Calculations on a neutral Bi atom on Si's site in H-terminated Si(001)-(2×1) under −3.0% biaxial strain (calculated in a cell of 2.22 square nanometers) with r2SCAN+rVV10 (remark: the dopant has lost some of that site's bonds) yield a mean length of the Bi atom's bonds to the host (in the top atomic layer) of 2.66 Å.